Calculated properties

When an isolated pair of neutral B and Os atoms (lowest electronic state found, classical scattering by the repulsive part of the potential, by centre-of-mass energy) is calculated with scalar-relativistic Hartree-Fock (remark: not checked against measurements), the σMT(E = 100 eV) is 2.55 Å², the σMT(E = 300 eV) is 1.49 Å², the σMT(E = 1000 eV) is 0.723 Å² and the σMT(E = 3000 eV) is 0.331 Å². When Heusler Ni2NbAl (relaxed using the r2SCAN functional) is calculated with LAK + Boltzmann transport with a constant mean free path (remark: the same calculation in r2SCAN missed its lab check; the lattice has imaginary phonons at 295 K in one or more functionals), the ordinary low-field Hall coefficient RH at 295 K (negative for electrons) is 3.04 ×10⁻¹⁰ m³/C. When an O atom (neighbours Ga at 1.87 Å (which has 4 O), Ga at 1.95 Å (5 O), In at 2.14 Å (5 O); 2.82 Å from the defect) at an O vacancy (charge +1; the missing O was bonded to 2 In and 1 Zn; nearest metals In at 2.0 Å, In at 2.1 Å, Zn at 2.1 Å, Ga at 2.9 Å and Zn at 3.4 Å) in amorphous InGaZnO4 quenched at 3 K/ps is calculated with HSE06 on r2SCAN geometries (remark: not checked against measurements; a learned potential made the glass; this form is never the stable one in HSE06), the isotropic ¹⁷O hyperfine constant a_iso is -86.0 MHz, the ¹⁷O hyperfine principal value (smallest in magnitude) is -70.0 MHz, the intermediate-magnitude ¹⁷O A-tensor principal component is -72.0 MHz and the largest-magnitude principal value of the ¹⁷O hyperfine tensor is -116 MHz. We ran HSE06 on r2SCAN geometries on a Zn atom (neighbours O at 1.89, 1.97, 2.07 and 2.10 Å; H at 1.76 Å; nearest metal In at 3.00 Å; 1.76 Å from the defect) at interstitial H (charge 0; as H on metal; nearest metals Zn at 1.8 Å, Zn at 1.8 Å, In at 2.9 Å, In at 3.0 Å and Zn at 3.2 Å) in amorphous oxide of In and Zn in the atomic ratio 1:1 (remark: a learned potential made the glass; the structure isn't a minimum in HSE06; the isotropic part lacks core polarization; this form is never the stable one in HSE06) and found that its A_iso(⁶⁷Zn) is -28.1 MHz, its ⁶⁷Zn HFC tensor principal value of least magnitude is -9.3 MHz, its ⁶⁷Zn hyperfine principal value (intermediate in magnitude) is -36.4 MHz and its ⁶⁷Zn hyperfine tensor eigenvalue of greatest magnitude is -38.6 MHz. When Si (Fd-3m) with Bi on 1.56% of the Si sites (7.7×10²⁰ cm⁻³) (periodic array of neutral dopants, at the undoped r2SCAN lattice, no spin-orbit coupling) is calculated with DFT-r2SCAN (remark: the same calculation in HSE06 missed its lab check), the EF − EV is 0.943 eV, the electron optical effective mass is 0.363 m_e and the bare plasma energy is 1.72 eV. When an O atom (bonded to 3 In; 3.80 Å from the defect) at an O vacancy (charge +2; the missing O was bonded to 3 In and 1 Zn; nearest metals In at 2.2 Å, In at 2.2 Å, In at 2.4 Å, Zn at 2.9 Å and In at 3.6 Å) in amorphous In-Ga-Zn oxide (In:Ga:Zn = 2:1:1) is calculated with LAK on r2SCAN geometries (remark: such values missed their lab check; a learned potential made the glass; includes a lasting rearrangement of the glass), the C_Q(¹⁷O) is 2.68 MHz. When F-covered Ir(111) at a coverage of 11.8 F atoms/nm², starting from the clean surface (0.76 nm^2 surface supercell) is calculated with RPBE//r2SCAN+rVV10 (remark: r2SCAN+rVV10 missed its lab check on level shifts), the work function Φ is 7.84 eV and the Φ(modified) − Φ(unmodified) is 2.49 eV. We ran transition-state theory on optB88-vdW//r2SCAN+rVV10 on the reaction RuCp2 → C10H9Ru* + H* (by C-H scission, with the H going to the surface's N; RuCp2 = bis(cyclopentadienyl)ruthenium) at a full inhibitor layer of pyridine (bound by pyridine → C5H4N* + ½ H2; 4.5 per nm²), less one molecule per cell, on TiN (100), bare (at a gas pressure of 10 Pa, in a 1.78 nm² simulation cell) (remark: not checked against measurements; a higher saddle may lie on the way; an unconfirmed saddle; other bonds change too; the inhibitors move aside, over an unknown barrier; with estimated vibrations) and found that its Arrhenius parameter Ea for the rate constant from the adsorbed state at 250 °C is 2.08 eV, its base-10 logarithm of the unimolecular rate constant from the adsorbed state in s⁻¹ at 250 °C is -7.3, its log10(k_rev/s⁻¹) at 250 °C is 10.8 and its log10 of the forward rate per site in s⁻¹ at 250 °C, ignoring the reverse reaction is -13.5. We ran r2SCAN+rVV10//rev-vdW-DF2 on the reaction SiHCl3* → SiCl3* + H* on Ni/Si-terminated NiSi(111) precovered with 2.6 Si per nm² (1.16 nm² cell) (remark: the same calculation in rev-vdW-DF2 missed its lab check on clean surfaces' barriers) and found that its ETS − EIS, with the adsorbed reactant as initial state is 0.47 eV, its transition-state energy relative to the gas-phase reactant is 0.06 eV and its change in transition-state energy from the clean surface, with both energies relative to the gas is 0.20 eV. When antiperovskite La3InC (relaxed using the r2SCAN functional) is calculated with DFT-PBEsol, the ballistic-limit conductance per cross-sectional area, current crossing the (001) plane is 0.289 ×10¹⁵ S/m², the ballistic-limit conductance per cross-sectional area, current crossing the (110) plane is 0.292 ×10¹⁵ S/m² and the ballistic-limit conductance per cross-sectional area, current crossing the (111) plane is 0.298 ×10¹⁵ S/m². When CH3F/W(110) is calculated with r2SCAN+rVV10//rev-vdW-DF2 (remark: the same calculation in rev-vdW-DF2 missed its lab check), the Ead (negative = bound) is -0.47 eV and the formation energy relative to CH4(g), HF(g) and H2(g) is 0.73 eV. When interstitial Zn in diamond cubic Si (lowest-energy configuration for each charge state) is calculated with DFT-HSE06, the isotropic elastic dipole in charge state 0 (positive for lattice expansion) is 6.3 eV. We ran RPBE//r2SCAN+rVV10 on an inhibitor layer of FC6H4NH2 (bound by FC6H4NH2 → C6H5NF* + ½ H2) on bare Cu(111) (1.48 nm² cell) (remark: r2SCAN+rVV10 missed its lab check on layers' densities and losses) and found that its incremental reaction energy per molecule from 0 to 0.7 molecules per nm² is 1.35 eV, its incremental reaction energy per molecule from 0.7 to 1.3 molecules per nm² is 1.27 eV, its incremental reaction energy per molecule from 1.3 to 2 molecules per nm² is 1.39 eV, its incremental reaction energy per molecule from 2 to 2.7 molecules per nm² is 1.05 eV, its incremental reaction energy per molecule from 2.7 to 3.4 molecules per nm² is 0.97 eV and its incremental reaction energy per molecule from 3.4 to 4 molecules per nm² is 1.23 eV. When t-HfO2:Sr (P42/nmc) with 3.12% Sr on the cation sublattice and 1.56% charge-compensating V_O on the O sublattice (lattice-matched to the polar phase's (111) plane under +2% biaxial strain, own minimum-energy orientation, cation disorder from a single Hf31SrO63 SQS) is calculated with DFT (LDA) (remark: not checked against measurements; the tetragonal cell is distorted, and is tetragonal only on average), the computed VBM–CBM gap (counting any defect levels) is 4.1 eV. We ran B2GP-PLYP-D3(BJ)//ωB97X-D3(BJ) on the gas-phase dissociative electron attachment e⁻ + Ir(C5Me5)(CO)2 → Ir(CO)2 + C5Me5⁻ (remark: not checked against measurements) and found that its thermodynamic threshold (T = 0 K) is 3.26 eV. We ran r2SCAN ΔSCF on r2SCAN+rVV10 geometries on an O atom (in Cl2HOSi; bonded to H and Si; donating an H bond to O) of the adsorbed product of the step O-SiCl3* + H2O → O-SiCl2(OH)* + HCl (earlier: SiCl4 binds at O-H and loses Cl as HCl) on amorphous SiO2 bearing 4.1 OH groups per square nanometer (θ = 0.69 nm⁻²) (remark: its lab check passed, but had no case like this; one small patch, and a learned potential made the glass; the surface is metastable, as it has a lower form; the product may have lower forms) and found that its O 1s core ionization energy (relative to the vacuum level of the surface with no adsorbate, calibrated using one experimental peak) is 538.31 eV, its ΔBE(O 1s) vs. the substrate peak is 0.11 eV, its initial-state O 1s chemical shift referenced to the substrate signal is -0.28 eV and its final-state relaxation term in BE(O 1s) − BE(substrate O 1s) is 0.39 eV.